Simulation summary

YZn3Al4 [P4/mmm] | GGA-PBEsol | atomic volume: 17.7 Å^3/atom
TaRuIrAl [Pmmm] | HSE | frequency of the lowest Γ-point optical mode (negative values denote imaginary frequencies): 100.1 cm⁻¹
Lu4PAsBiSb [P2/m], in the Sc4PAsBiSb lattice | r²SCAN | density of states N(E) averaged over approximately EF ± 0.2 eV: 0.149 states/eV per atom
VMgO3 [Cmcm] | GGA-PBEsol (remark: without LO-TO splitting) | highest optical phonon frequency at Γ: 980 cm⁻¹
NaCaAs [F-43m] | r²SCAN | atomic volume: 27.6 Å^3/atom
CaPbS2 [R-3m] | DFT-LDA | atomic volume: 23.5 Å^3/atom
ordered Sc0.75In0.25N [Pmmn] | r²SCAN | atomic volume: 11.7 Å^3/atom
Zn4MgS3Te2 [Imm2], -2% uniaxial strain parallel to [100] | r²SCAN | calculated band gap: 1.34 eV
Au, (111) plane strained biaxially by -3% | N12 (remark: doubtful) | E_strain: 20.00 meV per atom
SnGe3Se3Te [Pm] | rVV10 | atomic volume: 27.5 Å^3/atom
AlRbSe2 [I4/mcm] | GW (G₀W₀@HSE06) | calculated minimum direct energy gap: 4.715 eV
Ag2Y3Lu [P4/mmm] | rev-vdW-DF2 | density of states N(E) averaged over approximately EF ± 0.2 eV: 0.994 states/eV per atom
MoSnS2Te2 [C2] | GGA-PBEsol (remark: doubtful: it relaxed to a cell whose proportions differ from the given one's by over 8%) | frequency of the lowest Γ-point optical mode (negative values denote imaginary frequencies): 19.64 cm⁻¹ | mean electronic dielectric constant ε∞: 11.76 | n_avg (long-wavelength limit, mean over directions): 3.430
CuLaTe [P-6m2] | GGA-PBEsol | calculated band gap: 0.00 eV
B-V2O5, +1.5% [001]/[010] shear strain | r²SCAN | E_strain: 0.286 meV per atom | shearing stress (τ): 0.614 GPa
BiNi2LaC [Cmcm] | MACE-MPA-0 (machine-learned potential) | atomic volume: 18.5 Å^3/atom
GaLiNa2I4 [I4/mmm] | WC (remark: without LO-TO splitting) | highest optical phonon frequency at Γ: 208 cm⁻¹
NiAu2Si [I4/mmm] | GGA-PBEsol | ΔHf: 0.05 eV/atom
LuGeNO2 [Imma] | GGA-PBEsol | atomic volume: 10.5 Å^3/atom
wurtzite CdS [P63mc], -2.25% [1-100] uniaxial strain, lateral dimensions fixed | GGA-PBEsol | frequency of the lowest Γ-point optical mode (negative values denote imaginary frequencies): 38.45 cm⁻¹
ZrSc2ZnN4 [I-4] | WC (remark: doubtful: it includes the strain energy of another functional's geometry) | ΔHf: -1.33 eV/atom
Pb2GaFe3 [P6/mmm] | r²SCAN | theoretical density: 9.709 g/cm^3 | avg. NN distance rNN: 2.674 Å | length of lattice vector a: 5.222 Å | c: 4.720 Å | average distance from the Pb site to its 9 nearest neighbors: 2.872 Å
BCT-ZnO | PBEsol on HSE06 bands + SOC | spherically averaged electron mobility μn (300 K): 361.3 cm2/V·s | electron mobility in the ab plane at 300 K: 335.9 cm2/V·s | electron mobility (∥ c, 300 K): 412.0 cm2/V·s [measured: ZnO (hexagonal, P63mc): electron mobility = 150 cm²/(V s) (single crystal, 9.3e+16 carriers per cm³, in the basal plane, Hall mobility, hydrothermal, n-type); ZnO (wurtzite, P63mc): electron mobility = 170 cm²/(V s) (single crystal, along c, 300 K, Hall mobility); ZnO (zincite, P63mc): electron mobility = 200 cm²/(V s) (lattice mobility)]
CoLa3Sb [Pm-3m] | r2SCAN-L | atomic volume: 29.6 Å^3/atom
NiAs-type AlAs, -1% uniaxial strain parallel to [0001] | GFN1-xTB (tight binding) (remark: doubtful: it relaxed to a cell whose proportions differ from the given one's by over 8%) | E_strain: 0.510 meV per atom | uniaxial tensile stress (negative in compression): -1.478 GPa
pyrophyllite dehydroxylate (Al2Si4O11), (001) plane strained biaxially by +1.5% | DD-PBE0 | calculated band gap: 8.59 eV
InCuZr6 [Pm-3] | HSE12 | calculated band gap: 0.00 eV
MnHgCl2 [C2/m], +1.6% biaxial strain in the (010) plane | TASK | calculated band gap: 2.64 eV
MoTa5N6 [Imm2] | r²SCAN | density of states N(E) averaged over approximately EF ± 0.4 eV: 0.256 states/eV per atom
AlBN2 [R3m], under 3 GPa | r²SCAN | (V − V0)/V0: -1.111 %
Sn2Ba3O7 [Cmmm] | DD-RSH-CAM | calculated band gap: 4.75 eV
WC-type RuB | r²SCAN (remark: without LO-TO splitting) | highest optical phonon frequency at Γ: 542 cm⁻¹